First-principles data

the gas-phase reaction Ni(CO)3(thf) → Ni(CO)3 + THF, thf: tetrahydrofuran
functional: a collision-limit estimate on ωB97M-V//PBE0-D3(BJ)
remark: not checked against measurements; at the collision or kT/h limit
log10 of an upper bound on the high-pressure rate constant in s⁻¹ at 200 °C: 13.0
log10 of an upper bound on the high-pressure rate constant in s⁻¹ at 300 °C: 13.1
log10 of an upper bound on the high-pressure rate constant in s⁻¹ at 400 °C: 13.1

Si(100)-2×1 surface saturated with H–Si–Si–OH dimers, all oriented the same way within a row, Al atom (bonded to O and 2 C, and to O of the surface) of intact adsorbed AlMe2(OiPr), surface coverage 0.85 nm⁻²
functional: PBEsol ΔSCF on r2SCAN+rVV10 geometries
remark: its lab check passed, but had no case like this; its calibration, in a metal, may not carry over
BE(Al 2p3/2) relative to E_vac of the surface prior to adsorption (single-line experimental calibration): 77.27 eV

gas-phase reaction MoCp2 + SiH3OH → MoH(OSiH3)Cp2, second reactant: a molecular model of a lone silanol, in its smallest model; surface modeled: silica
functional: PBE0-D3(BJ)//ωB97X-D3(BJ)
remark: not checked against measurements
H(TS) − H(separated reactants) at 298 K on the triplet (S = 1) surface: 96.8 kJ/mol

gas-phase reaction Si(OCH3)3(CH2CH2CH3) + Si(OH)3(Si(OH)3) → Si(OCH3)2(Si(OH)3)(CH2CH2CH3) + Si(OH)3(OCH3), second reactant: a molecular model of an oxygen vacancy, which is an Si-Si bond; surface modeled: silica
functional: PBE0-D3(BJ)//ωB97X-D3(BJ)
remark: not checked against measurements
ΔH_r(T = 298 K): -2.2 kJ/mol

gaseous NbI4, name: niobium tetraiodide
functional: ωB97M-V//ωB97X-D3(BJ)
change in cation energy upon geometry optimization from the neutral structure: -0.03 eV
anion relaxation energy (E_relaxed − E_neutral geometry): -0.38 eV

monoclinic (P21/c) ZrO2 with La on 12.5% of the cation sites and compensating vacancies on 3.12% of the O sites, with the dopants clustered on neighbouring sites, Zr28La4O62 supercell, zero stress
functional: HSE06
remark: not checked against measurements; a more distorted form of the stress-free monoclinic phase is lower
average ion-clamped dielectric constant ε_∞: 4.41

hexafluorobutadiene adsorbed on Si0.5Ge0.5(100)-(2×1), with one H on each dimer atom, coverage 0.82 per nm², reacted: 1 of its C on 1 Ge, 1 of its C on 1 Si, inserted into a surface bond, and in the surface 1 Ge-Si bond opened
functional: rev-vdW-DF2//r2SCAN+rVV10
remark: not checked against measurements; one random arrangement of the alloy; other products may be lower
adsorption energy of the reacted state relative to the gas-phase molecule (negative if exothermic): -0.86 eV

a free-standing (10-10) film of 6 cation layers cut from wurtzite (P63mc) ZnO, 2×1 cell, with 2 H2O taken up on each face per 34 Å² cell
functional: one-shot HSE06 on r2SCAN+rVV10 orbitals and geometries
remark: not checked against measurements; sensitive to the arrangement of H; the k-mesh can miss a band edge
average bulk-based EA of the two surfaces: 4.25 eV

the aqueous cleavage of the Si-H bond of SiH(SiH3)2-H (a cluster model of silicon) by HF2⁻, 3 further explicit waters, etchant at 1 mol/L, associative path
functional: ωB97M-V/SMD//B3LYP-D4
remark: this method missed its lab check; the change with temperature is unreliable
maximum Gibbs energy rise from the reactants or any minimum to a later transition state at 80 °C: 86.0 kJ/mol
common logarithm of the transition-state theory (TST) rate per bond per second in 1 molar etchant at 80 °C: 0.1

the gas-phase dissociation SbH(NHMe)2 → Sb(NHMe)2 + H
functional: r2SCAN-D4//ωB97X-D3(BJ)
remark: not checked against measurements
bond dissociation energy D_0: 2.64 eV

(0001) slab of AlN in the wurtzite structure between the SrO faces of shorted SrNbO3(001) electrodes, ferroelectric thickness 8 cation layers, mismatch strain applied to the cubic perovskite SrNbO3, abrupt junctions, one domain
functional: RPBE on r2SCAN+rVV10 geometries
remark: the same calculation in r2SCAN+rVV10 missed its lab check; the electrode is strained by up to 5.7%; an electrode reconstructed; sensitive to spin; includes any change in the interface's bonding
switching-induced shift of the electron injection barrier (P away from minus toward the electrode): 2.88 eV

Mo interstitial in hydrogenated amorphous silicon (a-Si:H, 10 at.% H), mean of per-cell minimum-energy sites
functional: PBEsol on r2SCAN geometries
remark: not checked against measurements; a learned potential made the glass; this method may prefer other sites; charge or spin leaves the guest in some cells
(+2/+1) charge transition level above the VBM: 0.27 eV

monoclinic HfO2 in P21/c, Al on Hf's site, charge 0, spin 1/2, about C1 symmetry, nucleus: Al with 6 O at 1.85 to 2.10 Å, part of the defect, 2.1 Å from the atom with the most spin
functional: DD-PBE0 on HSE06 geometries
remark: a lower, rearranged state exists; the isotropic part lacks core polarization
²⁷Al isotropic hyperfine coupling constant: -15.0 MHz
²⁷Al anisotropic hyperfine constant b (A∥ = a + 2b): 0.83 MHz

layered hexagonal GaN doped with 16.7 cat% Gd, held flat, Ga40Gd8N48 SQS supercell, one configuration, coherent with wurtzite (0001) at -3% biaxial strain
functional: r2SCAN+rVV10
volume/cation: 26.34 Å3
axial ratio: 1.871
mean biaxial stress (tension positive): -10.4 GPa

gas-phase reaction Hf(NMe2)3(NEt2) → Hf(NHEt)(NMe2)3 + C2H4
functional: PBE0-D3(BJ)
remark: not checked against measurements
ΔH‡ (298 K), one step: 267.0 kJ/mol
ΔS‡ (298 K, 1 bar), one step: -3 J/(mol K)

CO(ads) on Mo(111)
functional: r2SCAN+rVV10//rev-vdW-DF2
remark: the same calculation in rev-vdW-DF2 missed its lab check
E_ads (negative if bound): -2.18 eV
formation energy (gas-phase references: CH4, H2O, H2): 0.89 eV